Calculated properties

| Formula | System | Functional | Remark | Activation barrier (from the adsorbed state) [eV] | Transition-state energy (relative to the separated reactants) [eV] | Reverse barrier (from the adsorbed products) [eV] | Overall barrier (largest rise from any state to a later one, desorption included) [eV] |
|---|---|---|---|---|---|---|---|
| (111) surface of silicon with every outermost atom terminated by a single fluorine atom | etch step (*Si)3SiF + MeOH(g) → (*Si)3Si(OCH3) + HF(g) (MeOH replacing F), cell area 1.15 nm² | rev-vdW-DF2//r2SCAN+rVV10 | r2SCAN+rVV10 missed its lab check on barriers | 0.73 | 0.39 | 0.55 | 0.73 |
| a-SiO2 with 4.1 OH/nm² | etch step (*O)SiF3 + HF(g) + HF(g) → *OH + HF(g) + SiF4(g) (HF breaking the last Si-O back bond, with a second HF as the proton's relay; once the site has reacted with 2 HF), starting geometry around one Si atom: Si-F bonds of 1.57, 1.57 and 1.57 Å, Si-O bond of 1.59 Å, in a cell of 1.45 nm² | HSE06-D3(BJ)//r2SCAN+rVV10 | r2SCAN+rVV10 missed its lab check on barriers; a higher saddle may lie on the way; a lower path may exist; one patch of a glass that a learned potential made; one site of one small amorphous model; the surface is metastable, as it has a lower form | 1.47 | 0.20 | 0.76 | 1.47 |